{"compound": "bixbyite indium oxide", "space_group": "Ia-3, #206", "system": "Cd atom occupying an In lattice site, charge 0, spin 1/2, on the In site with 6 O at a mean 2.19 Å, about C2 symmetry, nucleus: In with 6 O at 2.17 to 2.19 Å, 2.19 Å from the atom with the most spin, mean of 2 alike", "method": "r2SCAN on HSE06 geometries", "remark": "the isotropic part lacks core polarization", "A_iso(¹¹⁵In) [MHz]": -68.4, "anisotropic ¹¹⁵In hyperfine interaction constant b (A∥ = a + 2b) [MHz]": 1.19}
{"compound": "zinc-blende InP", "space_group": "F-43m", "system": "In on P's site, charge 0, spin 1, about C3v symmetry, nucleus: In with 3 P at 2.53 to 2.56 Å and 1 In at 2.79 Å, 2.79 Å from the atom with the most spin, mean of 3 alike", "method": "DD-PBE0 on HSE06 geometries", "remark": "the isotropic part lacks core polarization", "A_iso(¹¹⁵In) [MHz]": 277, "anisotropic ¹¹⁵In hyperfine interaction constant b (A∥ = a + 2b) [MHz]": 44.7}